Computed values

Task: estimate the hybrid DFT (HSE06) result for rhombohedral Nb7TaLi8O24 (R3).
Answer: ε_inf 4.56, n 2.13, birefringence magnitude 0.052, reflectivity below the band gap 0.131 and electronic polarisability 54.7 Å³ per formula unit

Task: estimate the DFT (r2SCAN) result for monoclinic NbCuO3 (P2_1/c).
Answer: ε_inf 8.77, ionic dielectric constant 37.2, n 2.96, birefringence magnitude 0.256, reflectivity below the band gap 0.245 and electronic polarisability 9.52 Å³ per formula unit

Q: What does DFT (r2SCAN) give for monoclinic Cu3P11 (Cm)?
A: The ε_inf is 12.5, the ionic dielectric constant is 0.37, the n is 3.53, the birefringence magnitude is 0.088, the reflectivity below the band gap is 0.312 and the electronic polarisability is 47.7 Å³ per formula unit.

Q: What does hybrid DFT (HSE06) give for monoclinic LaAuC2O6 (C2/c)?
A: The ε_inf is 3.01, the n is 1.74, the birefringence magnitude is 0.145, the reflectivity below the band gap is 0.072 and the electronic polarisability is 13.9 Å³ per formula unit.

Task: estimate the r2SCAN+U and HSE06 result for BaMnAlF7 (C2/c).
Answer: ε_inf 2.23, ionic dielectric constant 9.16, n 1.49, birefringence magnitude 0.005, reflectivity below the band gap 0.039 and electronic polarisability 8.97 Å³ per formula unit

Task: estimate the hybrid DFT (HSE06) result for rhombohedral Y2SrBa3Sb2O12 (R3).
Answer: ε_inf 3.75, n 1.94, birefringence magnitude 0.010, reflectivity below the band gap 0.102 and electronic polarisability 33.7 Å³ per formula unit

Task: estimate the hybrid DFT (HSE06) result for triclinic W2Ag2O7 (P-1).
Answer: ε_inf 4.44, n 2.11, birefringence magnitude 0.120, reflectivity below the band gap 0.127 and electronic polarisability 19.2 Å³ per formula unit

Task: estimate the hybrid DFT (HSE06) result for monoclinic Cr4FeMgO8 (Cm).
Answer: ε_inf 4.41, n 2.10, birefringence magnitude 0.075, reflectivity below the band gap 0.126 and electronic polarisability 18.6 Å³ per formula unit

Q: What does hybrid DFT (HSE06) give for trigonal Nd2O2S (P-3m1)?
A: The ε_inf is 4.65, the n is 2.16, the birefringence magnitude is 0.001, the reflectivity below the band gap is 0.134 and the electronic polarisability is 12.2 Å³ per formula unit.

Task: estimate the DFT (r2SCAN) result for La3ONSe2 (C2/m).
Answer: ε_inf 6.08, ionic dielectric constant 13.5, n 2.47, birefringence magnitude 0.070, reflectivity below the band gap 0.179 and electronic polarisability 25.5 Å³ per formula unit

Q: What does hybrid DFT (HSE06) give for triclinic LaCuFeO6 (P1)?
A: The ε_inf is 4.67, the n is 2.16, the birefringence magnitude is 0.291, the reflectivity below the band gap is 0.135 and the electronic polarisability is 16.4 Å³ per formula unit.

Q: What does hybrid DFT (HSE06) give for rhombohedral CuLaF6 (R-3)?
A: The ε_inf is 2.68, the n is 1.64, the birefringence magnitude is 0.044, the reflectivity below the band gap is 0.058 and the electronic polarisability is 9.89 Å³ per formula unit.